Computed values

SevenNet-0 (machine-learned potential) gives ZrRuFePb in F-43m a bulk modulus of 157 GPa.